At the one-shot HSE06 on r2SCAN+rVV10 orbitals and geometries level, a free-standing HfO₂ slab (parent phase: polar orthorhombic Pca21, orientation: (111), cation layers: 2) (pristine surfaces, polar along [001], lateral lattice parameters relaxed, initial cell areas, faces identified by the initial polarization) (remark: not checked against measurements; the film left that phase as it relaxed, and what it became depends on the search) shows a slab energy in excess of the bulk crystal divided by the total area of both surfaces of 0.852 J m⁻² and a ΔE_tot w.r.t. the bulk P21/c phase of 669.1 meV per cation.
According to ωB97X-D3(BJ), gaseous SeMe(SMe) (name: (methanethiolato)(methyl)selenium) has a Hirshfeld charge on Se of 0.03 e, a Hirshfeld charge on the CH₃ ligand of 0.00 e and a Hirshfeld charge on the methanethiolato ligand of -0.03 e.